Calculated properties

compound  symmetry  case  functional  work function [eV]
YbCu2Si2  I4/mmm  (100) surface, 3.9 Å film  DFT-LDA  4.22
YbFe2Ge2  I4/mmm  (100) surface, 7.7 Å film  DFT (PBEsol)  4.08
La6CN2  P-1  (100) surface, 10.7 Å film  r2SCAN meta-GGA  2.40
Ba4SrAu  P21/m  (010) surface, 16.7 Å film  HSE06 hybrid DFT  2.26